Computed values

rubidium ozonide [No. 14] was studied in GGA-PBEsol, where its formation enthalpy equals -0.63 eV atom⁻¹.